DFT results

formula; space group; system; functional; remark; formation energy [eV]
B2PSb; R3m; neutral Vac_Sb defect (site 1 of 2), 32-atom cell, from the pure elements; DFT-HSE06; doubtful: it includes the strain energy of another functional's geometry; 4.56
gallium aluminum nitride (Ga4Al3N7); Cm; neutral Vac_N defect (site 5 of 7), 28-atom cell, from the pure elements; r2SCAN+D3(BJ); -; 4.72
tantalum niobium molybdenum sulfide (TaNbMo2S8); Pmm2; neutral Ta_Mo defect (site 2 of 2), 24-atom cell, from the pure elements; rVV10; -; -0.67
lutetium copper oxide (LuCu2O4); I41/a; neutral Cu_Lu defect, 28-atom cell, from the pure elements; AM05; doubtful: it includes the strain energy of another functional's geometry; 9.01
niobium ruthenium silicide (Nb2RuSi2); C2/m; neutral Vac_Nb defect, 30-atom cell, from the pure elements; mBEEF; doubtful: it includes the strain energy of another functional's geometry; 3.18
intermetallic Nb2Pd9Zn; P4/mmm; neutral Vac_Nb defect, 24-atom cell, from the pure elements; r2SCAN+D3(BJ); -; 2.91
Cu2MgP2O8; P1; neutral P_Cu defect (site 2 of 2), 26-atom cell, from the pure elements; DFT-PBEsol; -; -0.07
titanium platinum germanide (Ti2Pt9Ge); P4/mmm; neutral O_i defect, 24-atom cell, from the pure elements; r2SCAN+D3(BJ)-ATM; -; 4.39
tantalum tungsten molybdenum silicide (Ta2W2MoSi10); Fmm2; neutral Vac_Si defect (next to 3 Mo, 5 Si, 1 Ta and 1 W), 45-atom cell, from the pure elements; DFT-r2SCAN; -; 2.74
ReMo3S4Se4; Imm2; neutral Vac_Mo defect (next to 3 S and 3 Se), 24-atom cell, from the pure elements; r2SCAN+rVV10; -; 5.55
lithium palladium antimonide (Li2PdSb); F-43m; neutral Vac_Li defect (next to 4 Li and 4 Pd), 32-atom cell, from the pure elements; PET-OMAD-S (machine-learned potential); -; 1.35
magnesium bismuth oxide (Mg2BiO4); I41/amd; neutral Bi_Mg defect, 28-atom cell, from the pure elements; DFT-PBEsol; -; 3.87
Pb3Mg3S4Se2; C2; neutral Se_S defect (3-fold site), 36-atom cell, from the pure elements; DFT-r2SCAN; -; 0.21
intermetallic Fe2CoSn; F-43m; neutral Sn_Co defect, 32-atom cell, from the pure elements; DFT-PBEsol; -; 2.84
strontium titanium iron oxide (Sr3TiFe2O9); P-3m1; neutral Vac_Sr defect (site 2 of 2), 45-atom cell, from the pure elements; r2SCAN+rVV10; doubtful: it includes the strain energy of another functional's geometry; 9.08
SnGeSi4; P3m1; neutral Vac_Si defect (site 7 of 8), 36-atom cell, from the pure elements; BEEF-vdW; doubtful: it includes the strain energy of another functional's geometry; 0.67